Simulation summary

DFT-PBE gives BiAgO<sub>2</sub> [R-3m] a hole mass (harmonic mean over directions) of 1.557 m_e.